First-principles data

Q: What does r²SCAN give for an O atom (bonded to 3 Ga; 2.55 Å from the defect) at interstitial H (charge -1; as H on metal; nearest metals Zn at 1.6 Å, Ga at 1.8 Å, Ga at 2.4 Å, Ga at 2.8 Å and Ga at 2.9 Å) in a-In–Ga–Zn–O with cation ratio In:Ga:Zn = 1:4:1 (remark: not checked against measurements; a learned potential made the glass; usually not the lowest form at this charge; includes a lasting rearrangement of the glass; without the cell's charged background, about 0.2 eV higher per unit of positive charge; with the core hole its sign may differ)?
A: The ΔEB(O 1s, initial state) with respect to the pristine-film O average is 0.40 eV and the initial-state contribution to the O 1s binding energy shift, referenced to the same atom with no defect present is 0.10 eV.

Q: What does rev-vdW-DF2 give for the band of the less bonded N-H stretch of hydrogen-bonded NH2 bonded to Hf and Si (one mode per cell) at the reacting site before the step N-HfCl2(NH2)* + NH3 → N-HfCl(NH2)2* + HCl (earlier: HfCl4 binds at N-H and loses Cl as HCl, then NH3 replaces the grafted group's Cl with NH2, releasing HCl) on β-Si3N4(0001) with 6.0 NH2 and 6.0 NH per nm² (1.5 nm² cell)?
A: The mean bond distance of the stretching bonds is 1.024 Å.

Task: estimate the vdW-DF2 result for EtSH/IrO2(110) (clean surface) (adsorbed without dissociation, 0.83/nm²) (remark: the thin slab distorts; at best metastable, as a reacted form is lower in r2SCAN+rVV10).
Answer: shortest bond from adsorbate S to surface Ir 2.40 Å

Task: estimate the DD-RSH-CAM result for a germanium-on-titanium substitution in rutile TiO2 (space group P4_2/mnm).
Answer: (0/2+) transition level above the valence band 0.90 eV and (0/2+) transition level below the conduction band 3.22 eV

Task: estimate the r2SCAN+rVV10 result for the band of the O-H stretch of hydrogen-bonded OH bonded to Si (the lower in wavenumber of 2 such; one mode per cell) at the reacting site after the step Hf-O-H* + ZnEt2 → Hf-O-ZnEt* + C2H6 (earlier: HfCl4 binds at O-H and loses Cl as HCl, then H2O replaces the grafted group's Cl with OH, releasing HCl (three times)) on α-cristobalite SiO2(101) surface with 4.9 single silanol groups per nm² (cell area 1.6 nm²) (remark: such values missed their lab check in r2SCAN+rVV10; the product may have lower forms).
Answer: band position (harmonic approximation) 2945 cm-1 and ω_harm (D in place of H) 2159 cm-1

Q: What does rev-vdW-DF2 give for the reaction AlH(CH3)2* → Al(CH3)2* + H* on Al-terminated Al3Ta(110) precovered with 3.6 N(CH3)2 per nm² (surface cell area 1.4 nm²) (remark: this method missed its lab check on clean surfaces' barriers)?
A: The transition-state energy relative to the adsorbed reactant is 0.47 eV, the apparent activation energy relative to the gas-phase reactant is -0.56 eV and the TS energy shift, covered minus clean surface, gas-referenced is 0.69 eV.

Q: What does HSE06+D3(BJ) give for an S vacancy plus Cl close to the interface between amorphous Al2O3 and a MoS2 monolayer (distance to interface 1 = 1.5 Å, in 1L-MoS2) (remark: one site in one model; a broken-symmetry spin state; this method missed its lab check)?
A: The isotropic hyperfine coupling constant A_iso of the 95Mo nucleus with the most spin density, charge state -2 is 43.8 MHz.

Q: What does HSE06 on r2SCAN geometries give for a Ga atom (bonded to 4 O; 3.97 Å from the defect) at an O vacancy with two H 3.4 and 5.8 Å away (charge +2; as one H on metal and a hydroxyl; the missing O was bonded to 2 Ga and 1 Zn; the metals nearest to the vacant site are Ga at 1.7 Å, Ga at 2.0 Å, Zn at 2.2 Å, Ga at 3.3 Å and Zn at 3.4 Å) in gallium zinc oxide (amorphous, 2 Ga per 1 Zn) (remark: such values missed their lab check; a learned potential made the glass; includes a lasting rearrangement of the glass)?
A: The ⁷¹Ga quadrupole coupling constant (C_Q) is 18.6 MHz.